DFT results

DFT (PBE) gives TaWC$_{2}$ (space group P3m1) (uniaxial strain ∥ [1$\bar{1}$00]: -3.6%) an average volume per atom of 13 Å³ per atom.
DFT (PBEsol) predicts that Ta5Nb3C8 (space group R-3m) has a near-Fermi-level density of states (DOS, window half-width ≈ 0.4 eV) of 0.331 states/eV per atom.
Measurements on unstrained InP (sphalerite, F-43m) find a band gap of 1.35 eV (at Γ). PBE+D3(BJ) predicts that zinc-blende InP (space group F$\bar{4}$3m) (sheared by +2.4% between the [110] and [001] axes) has a calculated band gap of 0.5 eV.
r2SCAN meta-GGA gives TiMo$_{3}$N$_{4}$ (space group P$\bar{6}$m2) (+2% isotropic strain within the (11$\bar{2}$0) plane) an average volume per atom of 10 Å³ per atom.
DFT (PBE) gives PtNiGeSi (space group Pm) (10 GPa) an average volume per atom of 14 Å³ per atom.
r2SCAN meta-GGA gives TiTa (space group Cmmm) a density of states at the Fermi level of 1.684 states/eV per atom and an average v$_{F}$ of 3.670 10⁵ m/s.
revPBE predicts that SnSi3 (space group P3m1) (-0.8% biaxial strain in the (0001) plane) has an average volume per atom of 24 Å³ per atom.
DFT (PBE) gives Hf$_{2}$Ti$_{2}$C$_{3}$N (space group R$\bar{3}$m) a formation energy from the elements of -1.2 eV per atom.